Calculated properties

W$_3$GaC$_2$ (P6$_3$/mmc), P = 16 GPa
functional: DFT-r2SCAN
lattice parameter a: 3.013 Å
cell length c: 17.93 Å
ρ: 15.20 g/cm3
mean distance to the closest neighbouring atom: 2.199 Å
smallest first-neighbour distance of carbon: 2.086 Å
largest C–ligand distance in the first coordination shell: 2.158 Å

VW$_3$S$_7$Te (P3m1)
functional: HISS
largest local magnetic moment (spin contribution): 1.196 Bohr magnetons